r²SCAN+rVV10 gives Bi3Ba3K2 [P6_3/mcm, no. 193] a net magnetic moment of 0.00 μB/atom.
r²SCAN+rVV10 gives La9C48O8 [R-3m, no. 166] a net magnetic moment of 0.00 μB/atom.
r2SCAN meta-GGA predicts that In2Pd2Ni4N [I4/mmm, no. 139] has a net magnetic moment of 0.00 μB/atom.
r²SCAN+rVV10 gives La2CsPS2 [R-3m, no. 166] a net magnetic moment of 0.00 μB/atom.
r2SCAN meta-GGA gives RuNbO4 [I41md] (remark: the magnetic order is undecided) a net magnetic moment of 0.17 μB/atom.
DFT-LDA predicts that Ni4ZrAs2 [P4_2/mnm, no. 136] has a net magnetic moment of 0.00 μB/atom.
r2SCAN meta-GGA gives RhRuB2 [P-6m2, no. 187] a net magnetic moment of 0.00 μB/atom.
r²SCAN+rVV10 predicts that PdMg2O4 [Imma, no. 74] has a net magnetic moment of 0.00 μB/atom.
DFT (PBEsol) predicts that Ca7Al4Ge6 [Cmmm] has a net magnetic moment of 0.00 μB/atom.
r2SCAN meta-GGA predicts that Cu6Be17Ga [R3m] has a net magnetic moment of 0.00 μB/atom.
r²SCAN+rVV10 gives Au7SnRuSb7F48 [P1] (remark: the magnetic order is undecided) a net magnetic moment of 0.06 μB/atom.
r2SCAN meta-GGA gives Ir3Bi2Te9 [Cmcm, no. 63] a net magnetic moment of 0.00 μB/atom.